DFT results

Cs₂TeICl₅ [I4mm]
functional: DFT-PBEsol
conduction-band effective mass: 0.54 m0

CsInTe₂ [I4̄m2]
functional: vdW-DF3-opt1
min. optical phonon freq. at Γ (imag. as negative): 46.39 cm^-1